| formula | symmetry | case | theory | remark | result |
|---|---|---|---|---|---|
| cubic BaSrZrTiO6 | F-43m | - | LDA | doubtful | direction-averaged hole mass mh (harmonic mean) 1.196 mₑ |
| rhombohedral Cd2MgZnSn4O12 | R3 | - | PBE+D3(BJ) | doubtful | direction-averaged hole mass mh (harmonic mean) 2.890 mₑ |
| triclinic H5As3O10 | P-1 | ultrathin sheet, 2 layers thick | PBEsol+D3(BJ) | doubtful | direction-averaged hole mass mh (harmonic mean) 8.734 mₑ |
| tetragonal KNaIn2Te4 | I422 | - | r2SCAN | - | direction-averaged hole mass mh (harmonic mean) 0.576 mₑ; mixing enthalpy with respect to I4/mcm KInTe2 and I4/mcm NaInTe2 5.719 meV per atom |
| monoclinic Mg4Cd2SSe2Te3 | Cm | - | PBE+D3(BJ) | doubtful | direction-averaged hole mass mh (harmonic mean) 0.506 mₑ |
| monoclinic GaAl5PSb3As2 | Pm | - | PBE | - | direction-averaged hole mass mh (harmonic mean) 0.160 mₑ; mixing enthalpy with respect to Pm GaAl5PAs5 and Pm GaAl5PSb5 26.80 meV per atom |
| monoclinic YLuCl6 | C2 | - | LDA | - | direction-averaged hole mass mh (harmonic mean) 1.384 mₑ |
| monoclinic SnSSe | C2/m | - | rev-vdW-DF2 | doubtful | direction-averaged hole mass mh (harmonic mean) 0.780 mₑ |